Task: estimate the GGA-PBEsol result for Zr4V3CrAs4 (Pm).
Answer: bulk modulus 170 GPa

Task: estimate the r²SCAN+rVV10 result for Cu(SO2)4(AsF6)2 (P21/c).
Answer: bulk modulus 18 GPa

Task: estimate the r²SCAN result for Li2CoPt6Ga3 (I4/mmm).
Answer: bulk modulus 179 GPa

Q: What does GGA-PBEsol give for NbCrMnGaC2 (P-6m2)?
A: The bulk modulus is 198 GPa.

Task: estimate the r²SCAN result for IrOsO₄ (I4₁md, no. 109).
Answer: bulk modulus 303 GPa

Q: What does r²SCAN give for Zr2TaN3 (P63/mmc)?
A: The bulk modulus is 291 GPa.

Q: What does r²SCAN give for FeRu₂ (Cmcm, no. 63)?
A: The bulk modulus is 253 GPa.

Q: What does r²SCAN give for Zr₂(BO₄)(PO₄) (I4̄, no. 82)?
A: The bulk modulus is 256 GPa.

Task: estimate the r²SCAN+rVV10 result for CaMg₄Te₅ (C2/m, no. 12).
Answer: bulk modulus 49 GPa

Q: What does r²SCAN+U give for Fe2OsO6 (Pbcn)?
A: The bulk modulus is 204 GPa.

Task: estimate the r²SCAN+U result for CuRu₂O₆ (Immm, no. 71).
Answer: bulk modulus 197 GPa

Q: What does r²SCAN+U give for LiMn₂FeO₄ (I4̄2m, no. 121)?
A: The bulk modulus is 100 GPa.